Simulation summary

## Ti2ICl5 in Amm2
r2SCAN+U+rVV10 results
DOS effective mass md* of the conduction band: 14 m₀
300 K effective density of conduction-band states NC: 1.3e+21 cm⁻³
CB1–CB2 separation within the CBM spin channel: 0.00 eV
hole effective mass mh*: 2.2 m₀
density of states effective mass of holes: 4.9 m₀
VB effective density of states at 300 K: 2.7e+20 cm⁻³

## DyHg3 in P63/mmc, No. 194
r2SCAN meta-GGA results
remark: metallic, and in good metals electrons carry most of the heat
Pugh's ductility index (B/G): 3.73
vl: 2.66 km s⁻¹
speed of sound (transverse waves): 1.18 km s⁻¹
mean sound speed: 1.33 km s⁻¹
TD: 139 K
minimum lattice thermal conductivity: 0.34 W m⁻¹ K⁻¹

## ScMg2In3 in P-1
r2SCAN meta-GGA results
mean Bader atomic volume of scandium: 14.1 Å^3
mean Bader atomic volume of magnesium: 9.8 Å^3
mean Bader atomic volume of indium: 34.3 Å^3

## NaHoGeO4 in Pnma, No. 62
r2SCAN shifted to the HSE06 gap results
remark: 4f levels left out
direct absorption onset at α = 1 μm⁻¹: 5.74 eV
calculated optical absorption onset relative to Eg: 0.23 eV
direct absorption onset at α = 10 μm⁻¹: 6.53 eV
direct contribution to the absorption coefficient at 589 nm: 0.00 per μm
ideal solar cell efficiency for a 0.5 μm thick absorber with direct absorption only: 0.0 %

## CoGa2Cl8 in C2/c, No. 15
r2SCAN+U+rVV10 results
magnitude of the Ga quadrupole coupling constant: 20.7 MHz
highest pure quadrupole resonance frequency of gallium: 10.9 MHz

## C15H13NO4 in P-1, No. 2
r2SCAN+rVV10 results
calculated bandgap: 2.80 eV

## NaLi4F6 in Cmcm, No. 63
r2SCAN meta-GGA results
F 2p contribution to N(EF) in states per eV per F atom: 0.84

## Sr2PbCdCl8 in P2/m, No. 10
r2SCAN+rVV10 results
DOS effective mass md* of the conduction band: 1.9 m₀
300 K effective density of conduction-band states NC: 6.4e+19 cm⁻³
spacing of the two lowest CBs: 0.12 eV
hole effective mass mh*: 1.6 m₀
density of states effective mass of holes: 1.7 m₀
VB effective density of states at 300 K: 5.5e+19 cm⁻³